Calculated properties

bixbyite In2O3 in Ia-3, No. 206, pair made of indium-site gallium and oxygen-site carbon, charge +3, spin 1/2, on the In site with 6 O at a mean 2.19 Å, about C1 symmetry, nucleus: In with 5 O at 2.09 to 2.31 Å, 3.4 Å from the atom with the most spin; hybrid DFT (HSE06) (remark: probably depends on the cell's size; the isotropic part lacks core polarization); isotropic ¹¹⁵In hyperfine coupling a 242 MHz; axial ¹¹⁵In hyperfine coupling b (A∥ = a + 2b) 1.05 MHz
wurtzite GaN in P63mc, In on Ga's site next to Li on Ga's site, charge -1, spin 1/2, about Cs symmetry, nucleus: In with 4 N at 2.08 to 2.13 Å, part of the defect, 5.05 Å from the atom with the most spin; DD-PBE0 on HSE06 geometries (remark: the isotropic part lacks core polarization); isotropic ¹¹⁵In hyperfine coupling a -12.0 MHz; axial ¹¹⁵In hyperfine coupling b (A∥ = a + 2b) 3.79 MHz